First-principles data

* LaIr2O6 (P-31m): DFT-r2SCAN largest atomic magnetic moment 0.63 μB, μ$_{0M}$ 0.00 T, E(lowest non-FM order) − E(FM) -7 meV per magnetic atom